First-principles data

α-quartz silica, Cr incorporated on the Si sublattice, charge 0, spin 1, about C2 symmetry, nucleus: O with 1 Si at 1.62 Å and 1 Cr at 1.74 Å, 1.74 Å from the atom with the most spin, mean of 2 alike, the higher in isotropic coupling's size of 2 such by r2SCAN on HSE06 geometries (remark: in a test radical the isotropic part was over 25% off the all-electron value) → isotropic ¹⁷O hyperfine coupling a -0.93 MHz, axial ¹⁷O hyperfine coupling b (A∥ = a + 2b) 2.92 MHz
H$_{2}$ on Br-precovered Mo(110) (6.2 Br/nm²), supercell area of 1.12 nm² by rev-vdW-DF2 → net Bader charge on the adsorbate -0.12 e, work function change on adsorption -0.03 eV, highest harmonic wavenumber of the adsorbate 2742 cm-1
atomic Cl on hydroxylated m-HfO$_{2}$(001) (7.6 bridging OH/nm²), θ = 0.95 nm⁻² by HSE06-D3//r2SCAN+rVV10 (remark: not checked against measurements) → adsorption energy (negative if bound) -1.23 eV, adsorption energy (against half a free Cl2 molecule) 0.09 eV
H/Si(111), coverage 2.6 H nm⁻², adsorbed on the clean 2×2 adatom/rest-atom reconstruction, reaction 1/2 H2(g) → H(surface), 1.53 nm² supercell by r2SCAN+rVV10 (remark: this method missed its lab check on metals; a rebuilt layer, which a real surface needn't reach) → mean reaction energy (from zero up to this coverage) -1.05 eV, mean reaction energy (from 1.3 per nm² up to this coverage) -1.15 eV